DFT results

[DFT (r2SCAN)] Ca2Cu3AgSn4 (space group P-4m2): Vzz at the Ca nucleus = 1.00 ×10²¹ V/m², electric field gradient asymmetry η at the calcium nucleus = 0.01, magnitude of e²qQ/h at the Ca site = 0.991 MHz, Ca NQR frequency ν_NQR (highest line) = 0.212 MHz, Vzz at the Ag nucleus = -0.68 ×10²¹ V/m², electric field gradient asymmetry η at the silver nucleus = 0.00